DFT results

In3SnGe2Sb3 in R3; LDA (remark: doubtful: it includes the strain energy of another functional's geometry); mixing energy relative to InSnSb and InGeSb in the P3m1 structure: 6.416 meV per atom